Fe4Al3 intermetallic in I4/mmm, No. 139 was studied in r2SCAN-L, where its DOS near EF (about ±0.2 eV) equals 0.439 states/eV per atom, its spin polarization near the Fermi level equals 1.92 % and its max. atomic spin moment ms equals 2.433 Bohr magnetons.